crystal & space group & case & measured & functional & result \\
\hline
ZnCd$_2$CaTe$_4$ & R3m, no. 160 & - & - & DFT-HSE06 & calculated smallest direct gap 1.815 eV \\
SNF & P$\bar{4}$2$_1$c, no. 114 & under an applied pressure of 4 GPa & - & r²SCAN+D3(BJ) & calculated smallest direct gap 3.887 eV \\
CoSrSi & P4/nmm, no. 129 & - & - & DFT-r2SCAN & density 4.225 g/cm³; mean distance to the nearest neighbour 2.556 Å; lattice constant a 3.892 Å; lattice constant c 9.062 Å; mean distance from the Co site to its 4 nearest neighbours 2.244 Å \\
Sn$_2$PtBaSi & I4mm, no. 107 & - & - & HSE12s & calculated band gap 0.0 eV \\
Al$_7$AuLa$_2$ & P$\bar{4}$m2, no. 115 & - & - & SCAN & formation energy -0.6 eV/atom \\
BeCd2S2Se & Imm2 & - & - & DFT-PBEsol & lowest optical phonon at the zone centre (negative if imaginary) 46.40 cm⁻¹ \\
ScZr$_3$Sb$_2$ & P$\bar{4}$m2, no. 115 & - & - & DFT-r2SCAN & density of states within about 0.4 eV of the Fermi level 0.772 states/eV per atom; highest zone-centre vibration of the computed cell 288.7 cm⁻¹; energy of mixing from Sc2Sb and Zr2Sb in the P4/nmm structure 56.15 meV/atom \\
MnS2 & R-3m & - & MnS2 (Pa-3): ordered moment = 5 μB (for Mn, 4.2 K) & rVV10 & density of states within about 0.2 eV of the Fermi level 0.261 states/eV per atom; mean Fermi velocity 1.932 10⁵ m/s; spin polarisation near the Fermi level -18.40 %; largest spin moment on one atom 2.835 μB \\
PbInTi$_6$ & Pm$\bar{3}$, no. 200 & - & - & DFT-r2SCAN & volume 18 Å³/atom \\
In$_2$Pd$_2$MgBa & P$\bar{3}$m1, no. 164 & - & - & DFT (LDA) & formation energy -0.6 eV/atom \\
α-PbO2-type SnO$_2$ & Pbcn, no. 60 & - & SnO2 (tetragonal, P42/mnm): refractive index = 1.996 (at 589 nm) & HSE06+BSE & refractive index at 589 nm with excitons 2.135 \\
RhTa$_2$Zr$_2$ & I4/mmm, no. 139 & - & - & PET-OMAD-S (machine-learned potential) & formation energy -0.3 eV/atom \\